DFT results

Formula, Case, Method, Remark, Result
"Ce-doped t-Hf0.5Zr0.5O2 (P42/nmc, 12.5% Ce on cation sites)", "in-plane lattice fixed to the polar phase's (111) plane at 0% biaxial strain, most stable orientation of this phase, one Hf14Zr14Ce4O64 special quasirandom structure", r²SCAN+rVV10, "this method missed its lab check; the tetragonal cell is distorted, and is tetragonal only on average", energy relative to the polar Pca21 film 30.2 meV per formula unit
isolated Sc atom on substrate-free 1T-HfS2 single layer with a cross-layer S vacancy pair on nearest-neighbour top and bottom sites, -, rev-vdW-DF2 on r²SCAN+rVV10 geometries, not checked against measurements, barrier to pass through the sheet from where it lands 1.58 eV
additional O atom in a-Ni55W45, "mean over configurations, site fraction ½ on the most stable site, ideal triplet O2 gas reservoir", PBEsol on rescaled r²SCAN geometries, "not checked against measurements; the glass itself settled at a site, which makes this unsure; a cell of the glass isn't fully settled; a most stable site has a host atom moved to another place, and a lower one may have been missed; a learned potential made the glass", log10 of the gas pressure in bar (25 °C) -72.8; log10 of the gas pressure in bar (100 °C) -56.3; log10 of the gas pressure in bar (400 °C) -27.1
"monoclinic HfO2 (P21/c) alloyed with Sr and W at 6.25% and 6.25% of the metal sites, respectively", "stress-free, Hf28Sr2W2O64 SQS supercell, one configuration", r²SCAN+rVV10, not checked against measurements, Hill bulk modulus 160 GPa; Hill shear modulus 91 GPa
COOH adsorbed on RuAl(110) exposing both Al and Ru atoms, -, r²SCAN+rVV10//rev-vdW-DF2, the same calculation in rev-vdW-DF2 missed its lab check; the slab's lower magnetic state isn't used, "formation energy (against H2O(g), CH4(g) and H2(g)) 1.10 eV"
the gas-phase dissociative ionization e⁻ + Sb(SiMe3)Cl2 → Sb(SiMe3)Cl + Cl⁺ + 2 e⁻, -, B2GP-PLYP-D3(BJ)//ωB97X-D3(BJ), not checked against measurements, thermochemical threshold energy at 0 K 16.21 eV
"Ca and Sn co-doped wurtzite GaN (25% and 25% of cation sites, respectively)", "fully relaxed, one Ga24Ca12Sn12N48 SQS, lowest unconstrained polarization switching pathway found for 48 f.u.", r²SCAN+rVV10, not checked against measurements, switching barrier 66.7 meV per formula unit
(111) face of bare nickel, "ordered monolayer of the thiol C18H38S (R-SH → RS* + ½ H2, R = octadecyl), Γ = 3.85 molecules nm⁻², 1/cell", rev-vdW-DF2, -, number of gauche bonds in the tails 0 per cell; mean number of bonds to the surface 3 per molecule; mean bond length from the molecule's S to the surface's Ni 2.20 Å